DFT results

1. LiSbTe2 [C2]: MACE-MPA-0 (machine-learned potential) highest phonon frequency at q = 0 for the cell used in the calculation 212.1 cm⁻¹, relative energy vs. P-3m1 ordering 4.705 meV per atom
2. Al2BiLaO6 [P42/mcm]: MACE-MPA-0 (machine-learned potential) highest phonon frequency at q = 0 for the cell used in the calculation 698.4 cm⁻¹, relative energy vs. I-42m ordering 1.275 meV per atom
3. WSeO6 [P4cc]: PET-OMAD-S (machine-learned potential) highest phonon frequency at q = 0 for the cell used in the calculation 1011 cm⁻¹
4. PdAgNaH4 [P42/mmc]: SevenNet-l3i5 (machine-learned potential) (remark: doubtful: it relaxed to a cell whose proportions differ from the given one's by over 8%) highest phonon frequency at q = 0 for the cell used in the calculation 1756 cm⁻¹, relative energy vs. I-4m2 ordering 7.173 meV per atom